Computed values

Q: What does DFT-HSE06 give for stannite Cu2CdGeSe4?
A: The median of the optical transition energies is 4.523 eV.

Task: estimate the DFT-HSE06 result for Ba3As2S8 (P-3m1, trigonal).
Answer: median of the optical transition energies 7.338 eV

Task: estimate the DFT-PBEsol result for a neutral vacant O site in CdO (Pm-3n, cubic) (24-atom cell).
Answer: median of the optical transition energies 2.527 eV

Task: estimate the DFT-PBEsol result for Cd8S6TeSe (Pm, monoclinic).
Answer: median of the optical transition energies 4.878 eV and Cd4S3Te–Cd4S3Se mixing energy (R3m endmembers as reference) 0.686 meV/atom

Task: estimate the DFT-PBEsol result for TlLaCu2Cl6 (R-3, rhombohedral).
Answer: median of the optical transition energies 7.001 eV

Q: What does WC give for FeSi-type OsSi (P213, cubic)?
A: The median of the optical transition energies is 2.984 eV.

Task: estimate the TPSSh result for SrH2F4 (Fddd, orthorhombic).
Answer: median of the optical transition energies 18.51 eV

Task: estimate the DFT-PBEsol result for CuGaBr4 (C2, monoclinic).
Answer: median of the optical transition energies 7.106 eV

Task: estimate the DFT-r2SCAN result for HfTi2GeO8 (Cmmm).
Answer: median of the optical transition energies 7.012 eV

Task: estimate the HSE06+BSE result for NaSbSeS (P2/m).
Answer: median of the optical transition energies 3.283 eV

Q: What does OFR2 give for SnPtS4 (C2/m)?
A: The median of the optical transition energies is 3.668 eV.

Q: What does r2SCAN+D3(BJ) give for Zr2TiS3Se3 (R3, rhombohedral)?
A: The median of the optical transition energies is 2.631 eV.

Task: estimate the r2SCAN50 result for Mg5BeS3Te3 (Cm).
Answer: median of the optical transition energies 8.923 eV

Task: estimate the MS2 result for Ir2As2TeSe (P21, monoclinic).
Answer: median of the optical transition energies 3.742 eV and IrAsTe–IrAsSe mixing energy (P213 endmembers as reference) 26.28 meV/atom

Task: estimate the DFT-PBEsol result for WTeO6 (R-3, rhombohedral).
Answer: median of the optical transition energies 4.749 eV and TeO3–WO3 mixing energy (R-3c endmembers as reference) 10.52 meV/atom

Q: What does DD-RSH-CAM give for ordered Sc0.375Ga0.625N (I-4m2, tetragonal)?
A: The median of the optical transition energies is 7.714 eV.

Q: What does M11 give for Cs2LiAgBrCl3 (Pmm2, orthorhombic)?
A: The median of the optical transition energies is 16.31 eV.

Q: What does DFT-r2SCAN give for ZnP2 (Pna21, orthorhombic)?
A: The median of the optical transition energies is 4.828 eV.

Q: What does DFT-r2SCAN give for Li5AgO4 (C2/m, monoclinic)?
A: The median of the optical transition energies is 4.362 eV.

Task: estimate the N12-SX result for MgGeP2 (Fdd2, orthorhombic).
Answer: median of the optical transition energies 5.346 eV

Task: estimate the MGGAC result for Sn substituting for Si in wurtzite SiC (1 in 24).
Answer: median of the optical transition energies 8.394 eV

Q: What does DFT-HSE06 give for Lu2InF7 (Cmmm)?
A: The median of the optical transition energies is 11.39 eV.

Q: What does DFT-r2SCAN give for SrHfO3 (P4/mbm, tetragonal)?
A: The median of the optical transition energies is 9.517 eV.

Q: What does MVS give for KAlSe2 (C2/c, monoclinic)?
A: The median of the optical transition energies is 7.528 eV.